When an O atom (bonded to 1 In and 2 Ga; 2.68 Å from the defect) at an O vacancy holding one H (charge -1; as H on metal; the missing O was bonded to 1 In and 3 Ga; nearest metals In at 1.5 Å, Ga at 1.7 Å, Ga at 2.1 Å, Ga at 2.7 Å and Ga at 3.0 Å) in amorphous In-Ga oxide (In:Ga = 1:1) is calculated with HSE06 on r2SCAN geometries (remark: such values missed their lab check; a learned potential made the glass; metals trap two of the electrons, and in HSE06 such forms are almost never as stable as charge +1; includes a lasting rearrangement of the glass), the ¹⁷O NMR quadrupolar coupling parameter C_Q is 5.21 MHz.
We ran HSE06 on r2SCAN geometries on an O atom (bonded to 1 In and 2 Ga; 3.99 Å from the defect) at an O vacancy holding two H (charge +2; as one H on metal and a hydroxyl; the missing O was bonded to 1 In and 2 Ga; nearest metals Ga at 1.9 Å, In at 1.9 Å, Ga at 3.1 Å, Ga at 3.2 Å and Ga at 3.6 Å) in In-Ga-Zn oxide (amorphous, 2:3:1 metal atomic ratio) (remark: such values missed their lab check; a learned potential made the glass; includes a lasting rearrangement of the glass) and found that its ¹⁷O NMR quadrupolar coupling parameter C_Q is 5.21 MHz.
We ran LAK on r2SCAN geometries on an O atom (bonded to 2 Ga and 1 Zn; 3.74 Å from the defect) at an O vacancy holding one H (charge -1; as H on metal; the missing O was bonded to 1 In and 3 Zn; nearest metals In at 1.6 Å, Zn at 2.0 Å, Zn at 2.0 Å, Zn at 2.2 Å and Zn at 3.1 Å) in In-Ga-Zn oxide (amorphous, 2:1:3 metal atomic ratio) (remark: such values missed their lab check; a learned potential made the glass; it may ionize in a larger cell; metals trap two of the electrons, and in HSE06 such forms are almost never as stable as charge +1) and found that its ¹⁷O NMR quadrupolar coupling parameter C_Q is 4.92 MHz.
We ran LAK on r2SCAN geometries on an O atom (bonded to 4 Zn; 3.84 Å from the defect) at interstitial H (charge +1; as a hydroxyl; nearest metals Zn at 2.4 Å, Zn at 2.4 Å, Zn at 2.5 Å, Zn at 2.5 Å and Zn at 2.7 Å) in amorphous Ga-Zn oxide (Ga:Zn = 1:5) (remark: such values missed their lab check; a learned potential made the glass) and found that its ¹⁷O NMR quadrupolar coupling parameter C_Q is 1.42 MHz.
We ran LAK on r2SCAN geometries on an O atom (bonded to 2 Ga and 1 Zn; 2.95 Å from the defect) at an O vacancy (charge 0; the missing O was bonded to 2 Ga and 1 Zn; nearest metals Ga at 1.5 Å, Ga at 1.7 Å, Zn at 2.6 Å, Zn at 3.2 Å and Ga at 3.6 Å) in amorphous gallium zinc oxide with an atomic Ga:Zn ratio of 2:1 (remark: such values missed their lab check; a learned potential made the glass) and found that its ¹⁷O NMR quadrupolar coupling parameter C_Q is 5.61 MHz.
When an O atom (bonded to 3 In and 1 Zn at 2.07 to 2.33 Å) in amorphous In-Zn oxide (In:Zn = 5:1) (defect-free, quenched sample 3) is calculated with HSE06 on r2SCAN geometries (remark: such values missed their lab check; a learned potential made the glass), the ¹⁷O NMR quadrupolar coupling parameter C_Q is -2.10 MHz.
When an O atom (bonded to 1 In and 2 Ga at 1.83 to 2.17 Å) in In-Ga-Zn oxide (amorphous, 3:2:1 metal atomic ratio) (undefected host, quenched structure no. 8) is calculated with HSE06 on r2SCAN geometries (remark: such values missed their lab check; a learned potential made the glass), the ¹⁷O NMR quadrupolar coupling parameter C_Q is 5.14 MHz.
We ran HSE06 on r2SCAN geometries on an O atom (bonded to 3 Ga; 2.99 Å from the defect) at an O vacancy (charge 0; the missing O was bonded to 1 In and 2 Ga; nearest metals Ga at 1.3 Å, Ga at 1.4 Å, In at 2.6 Å, Ga at 3.3 Å and In at 3.7 Å) in amorphous indium gallium oxide with an atomic In:Ga ratio of 1:5 (remark: such values missed their lab check; a learned potential made the glass) and found that its ¹⁷O NMR quadrupolar coupling parameter C_Q is 4.99 MHz.